First-principles data

| Compound | System | Method | Remark | Energy difference ΔE relative to the polar phase [meV per 4-atom cell] |
|---|---|---|---|---|
| SnS-type phase of monolayer SnS | at -2% strain along the armchair axis with the other axis held, in a form with no polar shift, on the polar form's lattice | HSE06 on r2SCAN+rVV10 geometries | not checked against measurements | 74.84 |